Within HSE06, K2SrHgF8 (P2/m) is found to have a theoretical min. direct gap of 1.57 eV and a theoretical band-gap energy (incl. SOC) of 1.46 eV.
Within r²SCAN, Rh3Sb (Pm-3m) is found to have an average Rh Bader charge of -0.25 e and an average Sb Bader charge of 0.74 e.
Sr2VMoO6 (P2/m) was studied in r2SCAN+U, where its number of 3d electrons per vanadium atom in filled states equals 3.1, its occupied V 3d band centre relative to the VBM equals -2.82 eV, its number of 4d electrons per molybdenum atom in filled states equals 3.7, its occupied Mo 4d band centre relative to the VBM equals -5.27 eV, its number of 2p electrons per oxygen atom in filled states equals 5.1 and its occupied O 2p band centre relative to the VBM equals -4.29 eV.
Within r²SCAN, MgNH (P6/m) is found to have a valence-band separation E_v1 − E_v2 of 0.00 eV.
Within r2SCAN+rVV10, KLi2CeSb2 (P-3m1) is found to have an E above hull of 0.0 meV per atom, an E_coh of 3.28 eV per atom, a density of 4.26 g cm⁻³ and a ΔH_f (incl. SOC) of -0.931 eV per atom.
Within r2SCAN+rVV10, the 121Sb Mössbauer parameters of Sr2Sb2Se5 (Ima2) is found to have a ⟨δ⟩ relative to InSb of -5.26 mm/s.
Ba2N2Se (C2/c) was studied in r2SCAN+rVV10, where its elastic stiffness C11 equals 75.9 GPa, its elastic stiffness C12 equals 38.8 GPa, its elastic stiffness C13 equals 29.9 GPa, its elastic stiffness C22 equals 68.1 GPa, its elastic stiffness C23 equals 20.7 GPa and its elastic stiffness C33 equals 81.6 GPa.
Within r2SCAN+rVV10, SrHfSb2 (R-3m) is found to have a free-carrier plasma energy without interband screening of 2.34 eV, a lowest bare plasma energy over all polarisations of 1.93 eV, a lowest plasmon excitation energy of 14.50 eV, a Q_LSP (−ε′/ε″) at 633 nm of 0.01, a solar absorptance at zero transmittance of 58 % and a visible light transmittance of a 10 nm film of 48 %.